First-principles data

1. Al1 B1 Ga1 N3 [P21], neutral point defect V_{Ga}, 36-atom cell: MS1 total magnetic moment per cell 3.001 μB, maximum atom-resolved spin moment 0.526 μB
2. HgZn4Se2Te3 [R3m], (11-20) surface, 4.2 Å film: HSE06 hybrid DFT ionization potential (IP) 6.00 eV
3. Cu1 Ge1 Sr1 [P63/mmc], (11-20) slab, 6.2 Å film: DFT (PBEsol) surface energy σ 1.03 J/m²
4. Ag2 S3 Si1 [P21/c], point defect Pt_{Ag} (4-fold site), 12.5% Pt: OFR2 total magnetic moment per cell 1 μB, maximum atom-resolved spin moment 0.413 μB
5. Hf1 Mg1 O7 Ti2 [C2], neutral point defect Ti_{i}, 33-atom cell: DFT (PBEsol) computed E_gap (HOMO-LUMO) 0.064 eV
6. ordered Mg0.5Hg0.25Zn0.25S [I-42m], (100) slab, 8.5 Å film: WC conduction band minimum below the vacuum level 3.49 eV
7. Li2O [Pnma], P substituting for O, 6.25% P: PBEsol+D3 total magnetic moment per cell 1 μB, maximum atom-resolved spin moment 0.510 μB
8. In1 N3 Sc2 [C2/c], (010) slab, 4.8 Å film: DFT (PBEsol) surface energy σ 2.33 J/m²
9. Au1 Ga2 Zr1 [P4/mmm], point defect Cd_{Ga}, 1 in 16: rev-vdW-DF2 (remark: doubtful: it includes the strain energy of another functional's geometry) ΔE_sub 0.58 eV
10. Gd1 In1 Pt2 [P63/mmc], (10-10) slab, 11.8 Å film: DFT (PBEsol) net magnetization 1.77 μB/atom
11. Hf1 Mg1 N8 Sc6 [C2/m], neutral point defect V_{Sc} (site 1 of 3), 48-atom cell, from the pure elements: r2SCAN meta-GGA E_f 9.85 eV
12. NbNi2Si2 [I4/mmm], Co substituting for Ni, 1 in 10: r2SCAN meta-GGA density of states within about 0.4 eV of the Fermi energy 0.477 states/eV per atom, degree of spin polarisation around EF -8.70 %, total magnetic moment per cell 2.38 μB, maximum atom-resolved spin moment 1.057 μB
13. Al1 Ga1 Ni1 Ru1 [Pmmm], neutral point defect V_{Ga}, 32-atom cell: HSE06 hybrid DFT density of states within about 0.4 eV of the Fermi energy 0.170 states/eV per atom
14. Ag1 Ca2 Cu3 Sn4 [C222], point defect Y_{Ca}, 1 in 6: DFT (PBEsol) (remark: doubtful) density of states within about 0.4 eV of the Fermi energy 0.368 states/eV per atom
15. TlHCl2 [P21/m], sheet, 3 layers: r2SCAN+rVV10 conduction band minimum below the vacuum level 3.40 eV
16. AgSn [I4/m], (110) surface, 15.0 Å film: HSE12s (remark: doubtful: it includes the strain energy of another functional's geometry) surface energy σ 0.42 J/m²